Calculated properties

| Compound | Space group | Case | Functional | Remark | Result |
|---|---|---|---|---|---|
| Al2NP | Pmn21 | +2% biaxial strain in the (001) plane, other dimensions held | BLYP | - | theoretical bandgap 0.36 eV |
| tetragonal TaVCu₆Zn₄ | I4/mmm, no. 139 | shear strain of +2.4% between the [110] and [001] directions | PBEsol | - | electronic density of states near the Fermi level (within about 0.4 eV) 0.488 states/eV per atom; E_strain 2.270 meV/atom; shearing stress 2.400 GPa |
| orthorhombic Sc₂Mn₂Ni₃Rh | Fmmm, no. 69 | - | SevenNet-l3i5 (machine-learned potential) | - | formation energy from the elements -0.39 eV per atom |
| Ti2AlCu | P4/mmm | on the lattice of Ti2AlAg | HSE12 | without LO-TO splitting | ω_max(Γ) 331 cm-1 |
| GeClBr | C2/m | - | DD-RSH-CAM | - | theoretical bandgap 4.10 eV |
| hexagonal Rh₃Al | P6₃/mmc, no. 194 | - | r2SCAN | - | room-temperature resistivity 30.4 μΩ cm |
| Ir3Ni3Ge2Si | P-62m | - | PBEsol | - | electronic density of states near the Fermi level (within about 0.2 eV) 0.560 states/eV per atom; arithmetic mean of the Voigt and Reuss shear moduli 63.81 GPa; E_VRH 176.1 GPa; C11 304.0 GPa; C12 214.4 GPa; C13 205.2 GPa |
| rhombohedral PbSi₈C | R3m, no. 160 | - | PET-OMat-S (machine-learned potential) | - | bulk modulus 76 GPa |
| cubic CaCuAgIn | F4̄3m, no. 216 | - | MS1 | - | mean atomic volume 20.1 Å3/atom |
| rhombohedral Ba₃Be₃As₂PH₃ | R3, no. 146 | - | r2SCAN | - | mean atomic volume 18.2 Å3/atom |
| trigonal Nb₃SnS₈ | P3̄m1, no. 164 | - | PBEsol | doubtful: it includes the strain energy of another functional's geometry | E_mix (ref. SnS₂ and NbS₂, both P3̄m1) 87.30 meV/atom |
| cubic Zn₄SiGeO₈ | F4̄3m, no. 216 | - | MACE-MPA-0 (machine-learned potential) | - | bulk modulus 169 GPa |